DFT results

orthorhombic SnGeO4 (100) surface in Pmn21, 9.3 Å film
functional: HSE
calculated smallest direct gap: 1.883 eV